C_3≡Si• defect near the interface of SiO2 on the polar faces of 4H-SiC, 0.8 Å into the 4H-SiC from interface 1, the Si face, (0001), of 4H-SiC against SiO2, total charge +1, reaction: Si-H → H in one of that atom's back bonds by HSE (remark: one path at one site in one model; this method missed its lab check) → energy of the transition state relative to the neutral passivated site alone and a hole at the valence edge of 4H-SiC 1.84 eV, energy of the final state relative to the neutral passivated site alone and a hole at the valence edge of 4H-SiC 1.76 eV